| Formula | System | Functional | Remark | Nearest-neighbor Li-O distance (charge state +3) [Å] | Li displacement from the ideal lattice site, charge state +3 [Å] |
|---|---|---|---|---|---|
| ferroelectric orthorhombic hafnium oxide | Li_Hf | HSE | this charge state isn't settled | 1.79 | 0.62 |